Formula  Symmetry  Method  CIE L*  a* (CIELAB colour)  b* coordinate in CIELAB colour space  Chroma C*
Sc₆NS₅  C2/m  r2SCAN  69  4  41  41